Calculated properties

1. a-InGaZnO4 at a low density of 5.53 g/cm³, Zn atom (bonded to 4 O at 1.92 to 1.98 Å), defect-free, quenched sample 2: HSE06 on r2SCAN geometries (remark: such values missed their lab check; a learned potential made the glass) ⁶⁷Zn C_Q -5.4 MHz